Calculated properties

Calculations on polar orthorhombic (Pca21) Hf0.5Zr0.5O2 with Ca on 6.25% of the cation sites and compensating vacancies on 3.12% of the O sites ((001) film at -2% biaxial strain, one quasi-random Hf15Zr15Ca2O62 cell) with r2SCAN+rVV10 yield an average effective coordination number of Hf of 6.7.

Calculations on antipolar Pbca-HfO2 with 3.12% O-site vacancies that are not charge-compensated (in its most stable orientation for a coherent match to the (111) plane of the polar polymorph under +2% biaxial strain, Hf32O62 supercell) with r2SCAN+rVV10 yield an average effective coordination number of Hf of 6.6, an average length of bonds to Hf of 2.144 Å, an average effective coordination number of O of 3.4 and an average length of bonds to O of 2.144 Å.